DFT results

According to HSE, interstitially incorporated O close to where the SiO2 film meets the 4H-SiC(11-20) substrate (amorphous SiO2 layer, 1.0 Å away from interface 2, bonded to 2 silicon atom(s) when the charge is +2 and 2 when it is -2) (remark: one site in one model; one charge is only metastable; its rebonding leaves an atom further out short of a bond; this method missed its lab check) has a transition level above valence band of 4H-SiC (0/-1) of 3.18 eV, a transition level below conduction band of 4H-SiC (0/-1) of -0.05 eV, a transition level above valence band of amorphous SiO2 (0/-1) of 5.31 eV and a transition level below conduction band of amorphous SiO2 (0/-1) of 2.16 eV.
At the HSE level, an arsenic–beryllium defect pair (As_Si–Be_Si) in 4H-silicon carbide (4H, charge 0, S = 1/2, hexagonal and quasi-cubic Si sites, approx. C1 symmetry) shows a net spin on all the As atoms of 0.00 electrons, a net spin on all the Be atoms of 0.06 electrons, a net spin on all the C atoms of 0.90 electrons and a net spin on all the Si atoms of 0.04 electrons.
According to LAK on r²SCAN geometries, an O atom (bonded to 4 Zn; 3.27 Å from the defect) at an O vacancy (charge 0; the missing O was bonded to 1 In, 1 Ga and 2 Zn; nearest metals Zn at 1.8 Å, In at 1.9 Å, Zn at 1.9 Å, Ga at 2.5 Å and Zn at 3.4 Å) in amorphous In-Ga-Zn oxide (In:Ga:Zn = 1:1:2) (remark: such values missed their lab check; a learned potential made the glass) has a quadrupole coupling C_Q of ¹⁷O of 3.01 MHz.
At the HSE06 ΔSCF on r²SCAN+rVV10 geometries level, a surface Si atom (bonded to 3 N, and to O of the adsorbate; 0.3 Å below the adsorbate-free surface's top heavy atom; Si-N 1.61 to 1.78 Å, Si-adsorbate O 1.83 Å) beside intact adsorbed hexafluoroacetylacetone (enol) on bare β-Si3N4(0001) (coverage 0.67 per nm²) (remark: its lab check passed, but had no case like this; the surface is metastable, as it has a lower form; at best metastable, as a reacted form is lower) shows a core-level Si 2p3/2 binding energy (from the vacuum level of the adsorbate-free surface, calibrated to one measured line) of 107.42 eV and a core-level Si 2p3/2 binding-energy shift (relative to the substrate's own line) of 0.61 eV.
According to r²SCAN+rVV10, the band of the rock of CH3 bonded to Si (mixed with the antisymmetric Si-C stretch of CH3 bonded to Si; motion of the slab's own bonds; the 3rd highest in wavenumber of 3 such; 2 modes per cell) at the reacting site before the step O-SiMe3* + ZrCp(NMe2)3 → O-Zr(C5H5)(NMe2)2* + SiMe3(NMe2) (earlier: SiMe3(NMe2) binds at O-H and loses NMe2 as HNMe2) on α-cristobalite SiO2(101) surface with 4.9 single silanol groups per nm² (cell area 1.6 nm²) (remark: less sure, as it couples to atoms that were held) has a share of the named motion in the band of 51 %.
At the RPBE-D3//r²SCAN+rVV10 level, HCOOH on the bare (10-10) surface of wurtzite ZnO (adsorbed as the whole molecule, 0.75 per square nanometre) (remark: at best metastable, as a reacted form is lower in r2SCAN+rVV10) shows an adsorption energy (negative if bound) of -0.79 eV.
At the LAK on r²SCAN geometries level, a Zn atom (neighbours O at 1.93, 2.00 and 2.01 Å; H at 1.82 Å; nearest metal Ga at 2.92 Å; 1.56 Å from the defect) at an O vacancy holding one H (charge 0; as H on metal; the missing O was bonded to 2 Ga and 1 Zn; nearest metals Zn at 1.6 Å, Ga at 2.0 Å, Ga at 2.6 Å, Ga at 3.2 Å and Zn at 3.2 Å) in amorphous GaZnO_x (Ga/Zn = 1/2) (remark: a learned potential made the glass; it may ionize in a larger cell; this form is never the stable one in HSE06) shows a net s spin on the atom (in its PAW sphere) of 0.004 electrons, a net p spin on the atom (in its PAW sphere) of 0.003 electrons and a net d spin on the atom (in its PAW sphere) of 0.001 electrons.
At the DD-PBE0 on HSE06 geometries level, a nitrogen–silicon defect pair (N_O–Si_Zr) in m-zirconia (charge 0, spin 1/2, on the O site with 4 Zr at a mean 2.21 Å, about C1 symmetry, nucleus: Zr with 6 O at 2.03 to 2.26 Å and 1 N at 2.46 Å, 2.46 Å from the atom with the most spin) (remark: this charge is never the stable one) shows a quadrupole coupling eQVzz/h of ⁹¹Zr of 38.8 MHz and a net spin on the atom (in its Voronoi cell) of 0.003 electrons.
According to PBEsol on r²SCAN geometries, cadmium at the silicon position in MoSi2 (molybdenum disilicide) (space group I4/mmm) (remark: not checked against measurements; may not be converged with the cell's size) has a solution energy (against bulk Cd and bulk Si) of 2.72 eV.
At the transition-state theory with Eckart tunneling on ωB97M-V//ωB97X-D3(BJ) level, the gas-phase protolysis Rh(NH2)2F4 + NH3 → Rh(NH2)3F3 + HF (remark: this method missed its lab check on rates; needs a change of spin, so may be far slower) shows a log10 of the reaction probability per collision (100 °C, quartet path, high-pressure limit) of -6.9, a log10 of the reaction probability per collision (200 °C, quartet path, high-pressure limit) of -6.2, a log10 of the reaction probability per collision (300 °C, quartet path, high-pressure limit) of -5.7 and a log10 of the reaction probability per collision (400 °C, quartet path, high-pressure limit) of -5.3.
According to HSE, molybdenum at the tin position in rutile tin dioxide (M_tot = 0 μ_B at q = +2, M_tot = 1 μ_B at q = +1) (remark: such values missed their lab check) has a relaxation energy (charge +2, from the geometry of charge +1) of 0.86 eV, a Huang Rhys factor (charge +2, from the geometry of charge +1) of 19, an effective phonon energy (charge +2, along the +2/+1 configuration coordinate) of 37 meV, a relaxation energy (charge +1, from the geometry of charge +2) of 0.89 eV, a Huang Rhys factor (charge +1, from the geometry of charge +2) of 20 and an effective phonon energy (charge +1, along the +2/+1 configuration coordinate) of 37 meV.
At the HSE06-D3(BJ)//r²SCAN+rVV10 level, the ligand transfer F* + SiHCl(CH3)2 → H* + SiFCl(CH3)2, which hands H to a top Hf atom (originally bonded to 5 F and 3 O) on fluorine-terminated m-HfO2(-111) with a F surface density of 18.3 nm⁻² (1.31 nm² surface cell) (remark: r2SCAN+rVV10 missed its lab check on barriers; the starting site has a lower form; the surface is metastable, as it has a lower form) shows an activation barrier (from the adsorbed state) of 1.12 eV, a transition-state energy (relative to the separated reactants) of 0.36 eV and a reverse barrier (from the adsorbed products) of 0.24 eV.
According to rev-vdW-DF2, an ordered monolayer of the thiol C10H5F17S (R-SH → RS* + H*, R = 1H,1H,2H,2H-perfluorodecyl, H* on a surface anion) on clean MgO(100) (3.25 × 10¹⁴ molecules/cm², 2 per cell) (remark: not checked against measurements; protons moved, so the layer isn't quite the equation's product) has a reaction energy per molecule (from the uncoated surface and the gas, negative if favourable) of -1.13 eV and a reaction energy per area (from the uncoated surface and the gas, negative if favourable) of -3.7 eV/nm².
At the ωB97M-V//r²SCAN+rVV10 level, the etch step (*Si)2(*SiF)GeF + HF(g) → (*Si)2GeF2 + *SiHF (HF breaking the Ge-Si dimer bond; Ge in place of the reacting Si atom) on F-terminated Si(100)-(2×1), one F per dimer atom (1.18 nm² surface cell) (remark: r2SCAN+rVV10 missed its lab check on barriers) shows an activation barrier (from the adsorbed state) of 1.90 eV.
At the HSE level, silicon at the oxygen position in rhombohedral lanthanum aluminate (μ_i = μ_i(pure element) for every species) (remark: not checked against measurements) shows a formation energy with Fermi level in mid gap of 9.32 eV, a most stable charge with Fermi level in mid gap of 4 e, a formation energy with Fermi level at valence band top (charge +4) of -1.64 eV, a formation energy with Fermi level at valence band top (charge +2) of 5.16 eV and a formation energy with Fermi level at valence band top (charge 0) of 12.44 eV.
According to HSE, Ce on Zr's site in HfZrO4 (space group Cmmm) (remark: not checked against measurements) has an emission width at 300 K (hole capture at charge -1) of 0.73 eV.
According to r²SCAN+rVV10, Gd on Zn's site in MgZnSe2 (space group P-4m2) (an ordered alloy) has a Bader charge of the Gd atom (defect charge +1) of 1.85 e.
At the r²SCAN level, N,Cl-codoped tetragonal ZrO2 (P42/nmc) with anion-site fractions of 3.12% N and 3.12% Cl (Zr32O60N2Cl2 supercell, zero stress) (remark: the same calculation in r2SCAN+rVV10 missed its lab check; the tetragonal cell is distorted, and is tetragonal only on average) shows an energy relative to the polar Pca21 phase of 25.8 meV per formula unit.
According to GGA-PBEsol, F_i migration along the (011) twin boundary of MnP-structure NiSi (remark: not checked against measurements; some host atoms leave their sites in the lowest form) has a migration barrier (along [100]) of 0.86 eV and a migration barrier (along [01-1]) of 0.69 eV.
According to LAK on r²SCAN geometries, a Ga atom (bonded to 4 O; 3.48 Å from the defect) at an O vacancy holding two H (charge 0; as two H on metals; the missing O was bonded to 2 In, 1 Ga and 1 Zn; nearest metals In at 2.0 Å, Ga at 2.3 Å, Zn at 2.6 Å, In at 2.6 Å and Zn at 3.5 Å) in InGaZnO4 (amorphous, low density, 4.75 g/cm³) (remark: such values missed their lab check; a learned potential made the glass; includes a lasting rearrangement of the glass) has a quadrupole coupling C_Q of ⁷¹Ga of -26.2 MHz.
According to r²SCAN on r²SCAN+rVV10 geometries, a surface O atom (bonded to 2 H and Ta; donating an H bond to Cl; 2.0 Å below the adsorbate-free surface's top heavy atom) beside reacted HCl (split into Cl (on Ta) and H (on O)) on amorphous Ta2O5 with 4.7 OH per nm² (coverage 0.79 per nm²) (remark: one small patch, and a learned potential made the glass; the surface is metastable, as it has a lower form; other products may be lower) has a Bader charge of O (ground state) of -1.29 e and a Bader charge of O (with the core hole, counting its charge) of -0.90 e.
According to r²SCAN+rVV10, wurtzite ZnO alloyed with Cd at 8.33% of the cation sites ((0001) film, biaxial strain ε = +1%, one quasi-random cation arrangement in a Zn44Cd4O48 cell) (remark: not checked against measurements) has a longitudinal sound speed along c at open circuit of 6.06 km/s.
At the DD-r²SCAN level, a boron–gallium defect pair (B_Ga–Ga_i) in GaN (gallium nitride) (charge-state-specific ground-state geometry) (remark: not checked against measurements) shows a transition level above valence band (+1/0) of 3.25 eV, a pressure coefficient of the transition level's height above the valence band (+1/0) of 10 meV/GPa and a pressure coefficient of the transition level's depth below the conduction band (+1/0) of 28 meV/GPa.
According to ωB97M-V//r²SCAN+rVV10, the reaction Sc(HCOO)2* + F* + HCOOH(g) → Sc(HCOO)3* + HF(g) at a top Sc atom (originally bonded to 6 F) on six-coordinated surface site of ScF3(100) (1.62 nm² surface cell) (remark: not checked against measurements; a state may be metastable) has a reaction energy of the ligand's uptake of 0.10 eV.